Computed values

Task: estimate the PBEsol result for a Zr-on-vanadium substitution in tetragonal MgV$_{2}$Ga$_{4}$ in I4/mmm (1 in 8) (remark: doubtful: the cells may be in different spin or electronic states, so their differences needn't come from the stated change).
Answer: electronic DOS in a window of about ±0.4 eV centered on the Fermi energy 0.531 states/eV per atom

Q: What does HSE06 give for tetragonal NbVRu$_{2}$ in P4/mmm?
A: The electronic DOS in a window of about ±0.4 eV centered on the Fermi energy is 0.610 states/eV per atom.

Q: What does HSE06 give for a neutral O interstitial in ZnV2O4 in P3m1 (42-atom cell)?
A: The electronic DOS in a window of about ±0.4 eV centered on the Fermi energy is 0.053 states/eV per atom, the spin polarization near E$_{F}$ is 96.54 %, the total spin moment m$_{s}$ of the cell is 22 Bohr magnetons and the largest on-site spin moment is 1.663 Bohr magnetons.

Q: What does r²SCAN+rVV10+SOC give for a Hf-on-Ti substitution (12-fold site) in trigonal Ti$_{6}$MnP$_{2}$ in P31m (1 in 18) (remark: doubtful: the cells may differ in a second way, such as a distortion that only some of them made, so their differences needn't come from the stated change)?
A: The electronic DOS in a window of about ±0.4 eV centered on the Fermi energy is 0.801 states/eV per atom.

Task: estimate the PBEsol result for monoclinic RuPd$_{3}$Ge$_{4}$ in Pm.
Answer: electronic DOS in a window of about ±0.4 eV centered on the Fermi energy 0.330 states/eV per atom

Q: What does PBEsol give for monoclinic Ag$_{9}$Cu in P2/m?
A: The electronic DOS in a window of about ±0.4 eV centered on the Fermi energy is 0.254 states/eV per atom.

Q: What does HSEsol give for a neutral Zn-on-C antisite in Nb4ZnAlC2 in P-6m2 (32-atom cell)?
A: The electronic DOS in a window of about ±0.4 eV centered on the Fermi energy is 0.355 states/eV per atom.

Task: estimate the PBEsol result for a Cu-on-Pd substitution (site 4 of 4) in monoclinic Y$_{3}$Pd$_{8}$Au in Cm (1 in 24) (remark: doubtful: the cells may differ in a second way, such as a distortion that only some of them made, so their differences needn't come from the stated change).
Answer: electronic DOS in a window of about ±0.4 eV centered on the Fermi energy 0.477 states/eV per atom

Q: What does r²SCAN+SOC give for a neutral vacant Ga site in monoclinic SrAg$_{8}$Ga$_{4}$ in C2/m (26-atom cell)?
A: The electronic DOS in a window of about ±0.4 eV centered on the Fermi energy is 0.319 states/eV per atom.

Task: estimate the LAK result for tetragonal TaMoWAl in I4/mmm.
Answer: electronic DOS in a window of about ±0.4 eV centered on the Fermi energy 0.771 states/eV per atom

Task: estimate the PBEsol result for Ca3Pt3Ni2PdGe6 in F222.
Answer: electronic DOS in a window of about ±0.4 eV centered on the Fermi energy 0.547 states/eV per atom, G$_{H}$ 30.87 GPa, Hill-averaged Young's modulus 84.22 GPa, maximum zone-centre phonon frequency ω$_{max}$ of the modelled cell 245.9 cm-1, enthalpy of mixing ΔH$_{mix}$ from the I-4m2 end members CaPtPdGe$_{2}$ and CaPtNiGe$_{2}$ -7.19 meV atom⁻¹ and ν$_{VRH}$ 0.364

Q: What does PBEsol give for a Pt-on-Pd substitution in orthorhombic LaCoPdP$_{2}$ in Cmme (1 in 6)?
A: The electronic DOS in a window of about ±0.4 eV centered on the Fermi energy is 0.459 states/eV per atom.

Q: What does r²SCAN+D3(BJ)-ATM+SOC give for an I-on-Te substitution in monoclinic Y$_{4}$GeBi$_{2}$Te in P2/m (1 in 4)?
A: The electronic DOS in a window of about ±0.4 eV centered on the Fermi energy is 0.214 states/eV per atom.

Q: What does optB86b-vdW give for an As-on-Ge substitution (site 1 of 2) in hexagonal Ni$_{2}$Ge in P-62m (1 in 9)?
A: The electronic DOS in a window of about ±0.4 eV centered on the Fermi energy is 0.378 states/eV per atom.

Task: estimate the PBEsol result for an Au-on-Cu substitution in tetragonal NiCu$_{2}$Al$_{3}$ in P4/mmm (1 in 8).
Answer: electronic DOS in a window of about ±0.4 eV centered on the Fermi energy 0.243 states/eV per atom

Q: What does PBEsol give for Fe3Sn in Fm-3m?
A: The electronic DOS in a window of about ±0.4 eV centered on the Fermi energy is 0.900 states/eV per atom, the spin polarization near E$_{F}$ is -35.42 %, the G$_{H}$ is 50.11 GPa, the Hill-averaged Young's modulus is 137.0 GPa, the elastic stiffness constant C$_{11}$ is 188.5 GPa and the elastic stiffness constant C$_{12}$ is 163.9 GPa.

Q: What does r²SCAN give for a N-on-C substitution in hexagonal Mn$_{2}$ZnC in P6$_{3}$/mmc (25% N)?
A: The electronic DOS in a window of about ±0.4 eV centered on the Fermi energy is 0.405 states/eV per atom, the spin polarization near E$_{F}$ is -28.67 %, the total spin moment m$_{s}$ of the cell is 18.34 Bohr magnetons and the largest on-site spin moment is 2.550 Bohr magnetons.

Q: What does rVV10 give for a neutral vacant S site (site 8 of 8) in trigonal ZrWMo$_{2}$S$_{8}$ in P3m1 (36-atom cell)?
A: The electronic DOS in a window of about ±0.4 eV centered on the Fermi energy is 0.222 states/eV per atom.

Q: What does r²SCAN give for tetragonal BaSrLa$_{8}$Mg$_{2}$ in I4/mmm?
A: The electronic DOS in a window of about ±0.4 eV centered on the Fermi energy is 1.320 states/eV per atom and the enthalpy of mixing ΔH$_{mix}$ from the P4/mmm end members SrLa$_{4}$Mg and BaLa$_{4}$Mg is 1.483 meV atom⁻¹.

Q: What does PBEsol give for Al substituting for Sn in Zr5Sn3 in P63/mcm (1 in 12)?
A: The electronic DOS in a window of about ±0.4 eV centered on the Fermi energy is 0.630 states/eV per atom.

Q: What does BLYP give for rhombohedral Ru$_{3}$Co$_{5}$Si$_{8}$ in R3?
A: The electronic DOS in a window of about ±0.4 eV centered on the Fermi energy is 0.599 states/eV per atom, the spin polarization near E$_{F}$ is -4.07 % and the largest on-site spin moment is 0.198 Bohr magnetons.

Task: estimate the optB88-vdW result for epsilon-FeSi-type NiSi.
Answer: electronic DOS in a window of about ±0.4 eV centered on the Fermi energy 0.358 states/eV per atom

Task: estimate the r²SCAN result for VW4Si3 in I4/mcm.
Answer: electronic DOS in a window of about ±0.4 eV centered on the Fermi energy 0.503 states/eV per atom

Q: What does MS1 give for rhombohedral LaTiO$_{3}$ in R-3c?
A: The electronic DOS in a window of about ±0.4 eV centered on the Fermi energy is 0.474 states/eV per atom.